Computed values

| formula | space group | case | experimental value | theory | remark | conduction-band effective mass [m₀] |
|---|---|---|---|---|---|---|
| matlockite-type CaFCl | - | +2.4% isotropic strain within the (100) plane | - | revPBE | - | 0.77 |
| Bi3AsSeTe5 | No. 8 | - | - | mBJ | - | 0.17 |
| PbSi2C3 | No. 186 | - | - | LDA | - | 0.59 |
| VTaO4 | No. 36 | - | - | PBEsol | - | 1.41 |
| GaAl4As5 | No. 8 | - | - | mBJ | doubtful | 0.37 |
| wurtzite gallium monoarsenide | - | -2.25% strain along the [11-20] axis, no transverse cell relaxation | unstrained GaAs (cubic, F-43m): electron mass 0.067 m_e (300 K) | r2SCAN | - | 0.06 |
| Al2PAs | No. 156 | shear strain of +1.2% between the [0001] and [1-100] directions | - | GLLB-SC | doubtful | 0.37 |
| Cd3In2GeO8 | Cm | - | - | LDA | - | 0.15 |
| CdZnSnO4 | No. 51 | - | - | PBEsol | - | 0.14 |
| GaAlP2 | P-4m2 | - | - | RPBE+D3 | doubtful | 0.53 |
| Ca2SnTiO6 | No. 123 | - | - | AM05+U | doubtful | 0.72 |
| CdZn5S6 | No. 156 | at 1.5 gigapascals | - | GLLB-SC | - | 0.21 |
| Ga6AlP7 | No. 160 | ε_[11-20] = +1%, uniaxial | - | PBE | doubtful | 0.30 |
| GeTiO4 | No. 31 | at the lattice parameters of GeSiO4 | - | LDA | - | 1.09 |
| h-boron nitride | - | ε_[0001] = +0.75%, uniaxial | - | non-SCC DFTB+LJ (tight binding) | - | 0.58 |
| BaSrScTaO6 | No. 129 | - | - | PBEsol | - | 0.54 |
| indium(II) sulfide | - | two-dimensional (2D) nanosheet, uniaxial strain of -0.8% in the sheet plane, transverse to the shortest primitive vector | - | PBE+D2 | - | 0.24 |
| calcite-type indium(III) borate | - | - | - | AM05 | - | 0.44 |
| Li2TiWF12 | No. 166 | -3% isotropic strain within the (0001) plane | - | PBE+D3(BJ) | doubtful | 6.44 |
| Zn5S4Se | No. 119 | (001) biaxial strain, ε∥ = +2.4%, ε⊥ = 0 | - | optB88-vdW | - | 0.14 |
| SnGeSi6O16 | No. 5 | -2% isotropic strain within the (010) plane | - | PBE | - | 0.75 |
| silver metasilicate | No. 63 | - | - | r2SCAN | - | 0.69 |
| Hf2ZrSnO8 | No. 1 | +2.4% strain along the [001] axis, no transverse cell relaxation | - | vdW-DF-C09 | doubtful | 1.39 |
| H2SeO4 | No. 19 | - | - | r2SCAN+rVV10 | - | 0.61 |